compound & system & functional & remark & result \\
\hline
underdense amorphous InGaZnO₄ of density 5.53 g/cm³ & O atom (bonded to 1 In, 1 Ga and 1 Zn; 3.40 Å from the defect) at interstitial H (charge +1; as a hydroxyl; nearest metals Zn at 2.3 Å, Zn at 2.4 Å, In at 2.5 Å, Ga at 2.7 Å and Ga at 3.4 Å) & HSE06 on r²SCAN geometries & such values missed their lab check; a learned potential made the glass & quadrupole coupling C_Q of ¹⁷O 6.02 MHz \\
aqueous-phase Si-N cleavage by HF + HCl in Si(NH₂)₃-NHSiH₃ (SiN cluster model) & 3 further explicit waters, etchant at 1 mol/L, its parts already together, an alternative to the lowest path found, associative path & ωB97M-V/C-PCM//B3LYP-D4 & this method missed its lab check; ωB97M-V's Si-N barriers are far below those from measured etch rates & Gibbs energy barrier at 25 °C (largest rise from the reactants or any minimum reached first) 56.5 kJ/mol \\